Simulation summary

TiV2C2 (Immm) by HSE (remark: doubtful: it includes the strain energy of another functional's geometry) → formation enthalpy -0.80 eV atom⁻¹
NiCo3Fe12 (Pm-3m) by PET-OMat-S (machine-learned potential) → formation enthalpy -0.02 eV atom⁻¹